Simulation summary

CoPdF6 (R-3) | r2SCAN+U | cobalt site moment: 2.64 μ_B